compound	space group	system	theory	remark	result
Yb5Si3	P63/mcm	(10-11) surface, 11.9 Å film	HSE06	doubtful: it includes the strain energy of another functional's geometry	surface energy per unit area 0.62 J/m²
VMo$_3$Te$_8$	P-6m2	neutral vanadium on the Te site (site 1 of 4), 36-atom host supercell	rVV10	doubtful: the moment doesn't fit the electron count, so bands are partly filled on this k-mesh	total spin moment per cell 3.375 μ_B; highest spin magnetic moment among all atomic sites 0.986 μ_B
6R-CaSi$_2$	R-3m	Sc substitutional on Ca (ScCa), substitution level 1/8	r2SCAN	-	density of states N(E) averaged over approximately E$_F$ ± 0.4 eV 0.242 states/eV per atom
(111) L12 Al$_3$Ti surface	-	t$_{film}$ = 4.6 Å	BLYP	doubtful: the average over energy may be far from the value at the Fermi level itself, and can even change the other way	density of states N(E) averaged over approximately E$_F$ ± 0.2 eV 0.960 states/eV per atom